Simulation summary

[PBE] NbTa2CN2 (Amm2): softest optical mode frequency at q = 0 (negative if unstable) = 163.2 cm-1
[LDA] SnGaMn(100) surface (P4/nmm), 4.0 Å thin film: D(E) averaged from about 0.2 eV below to about 0.2 eV above E_F = 0.663 states/eV per atom, spin polarization P close to the Fermi level = -25.14 %, maximum local spin moment = 2.645 μB